DFT results

monoclinic CeS$_2$H$_2$Br (No. 11) / DFT-r2SCAN / avg. Bader charge (Ce): 1.97 e / avg. Bader charge (H): -0.03 e / avg. Bader charge (S): -0.61 e / avg. Bader charge (Br): -0.71 e
SrCu2Ge (P63/mmc) / DFT-r2SCAN / avg. Bader charge (Sr): 1.36 e / avg. Bader charge (Cu): -0.34 e / avg. Bader charge (Ge): -0.67 e
monoclinic strontium magnesium arsenide (Sr$_2$Mg$_2$As$_3$) (No. 12) / r²SCAN+rVV10 / avg. Bader charge (Sr): 1.43 e / avg. Bader charge (Mg): 1.58 e / avg. Bader charge (As): -2.00 e
orthorhombic Mg-Pt-Ga compound Mg$_2$Pt$_3$Ga$_5$ (No. 36) / DFT-r2SCAN / avg. Bader charge (Mg): 1.63 e / avg. Bader charge (Pt): -1.74 e / avg. Bader charge (Ga): 0.39 e
trigonal Sr-Sc-Au-Ga compound SrScAu$_2$Ga$_2$ (No. 164) / DFT-r2SCAN / avg. Bader charge (Sr): 1.44 e / avg. Bader charge (Sc): 1.62 e / avg. Bader charge (Au): -1.48 e / avg. Bader charge (Ga): -0.05 e
Zr₂Ni₂AlBi (I-42d) / DFT-r2SCAN / avg. Bader charge (Zr): 1.51 e / avg. Bader charge (Ni): -1.76 e / avg. Bader charge (Al): 1.13 e / avg. Bader charge (Bi): -0.62 e
tetragonal Sr-Mg-Rh-Zn compound Sr$_2$MgRh$_3$Zn$_4$ (No. 115) / DFT-r2SCAN / avg. Bader charge (Sr): 1.36 e / avg. Bader charge (Mg): 1.47 e / avg. Bader charge (Rh): -1.15 e / avg. Bader charge (Zn): -0.19 e
TiPt3 (P63/mmc) / DFT-r2SCAN / avg. Bader charge (Ti): 1.70 e / avg. Bader charge (Pt): -0.57 e
tetragonal potassium silver iodide (K$_5$AgI$_4$) (No. 139) / r²SCAN+rVV10 / avg. Bader charge (K): 0.82 e / avg. Bader charge (Ag): -0.76 e / avg. Bader charge (I): -0.83 e
trigonal W-Zn-Ga compound W$_2$Zn$_9$Ga$_3$ (No. 164) / DFT-r2SCAN / avg. Bader charge (W): 0.05 e / avg. Bader charge (Zn): 0.01 e / avg. Bader charge (Ga): -0.07 e
hexagonal Hf-Ni-Au-Zn compound Hf$_3$Ni$_2$AuZn$_3$ (No. 189) / DFT-r2SCAN / avg. Bader charge (Hf): 1.63 e / avg. Bader charge (Ni): -1.40 e / avg. Bader charge (Au): -1.32 e / avg. Bader charge (Zn): -0.25 e
Sr3GaSb (C2/m) / r²SCAN+rVV10 / avg. Bader charge (Sr): 1.21 e / avg. Bader charge (Ga): -1.57 e / avg. Bader charge (Sb): -2.07 e